tetragonal Nd2Fe2O3Se2 (1 0 0) (space group I4/mmm), 3.9 Å thick layer
functional: PBEsol+SOC
E_surf: 0.7 J/m^2

SrCuBi (space group P-6m2), (11-20) surface, 18.2 Å film
functional: LDA
remark: doubtful: it includes the strain energy of another functional's geometry
E_surf: 0.8 J/m^2

monoclinic Ge11Si (space group Pm)
functional: HSE06
calculated widest band gap in the vicinity of the Fermi level: 0.793 eV
calculated energy gap between occupied and unoccupied states: 0.793 eV

rhombohedral MgPtO3 (11-20) (space group R3c), 10.3 Å thick layer
functional: r2SCAN
electron affinity: 6.0 eV

triclinic Nb5Au (space group P-1)
functional: PBEsol
Debye temperature (elastic): 295.1 K

Na3TaS4 (space group I-42m), V substituting for Ta, 1 in 5
functional: DD-RSH-CAM
calculated widest band gap in the vicinity of the Fermi level: 4.778 eV
calculated energy gap between occupied and unoccupied states: 4.778 eV

Cu2ZnSnS4 (space group I-42m), Zr substituting for Sn, 1 in 4
functional: r2SCAN
substitution energy E_sub: -3.0 eV

monoclinic Ti2TaW2Mo4 (space group C2/m)
functional: EAM (force field)
volume per atom: 16 A^3/atom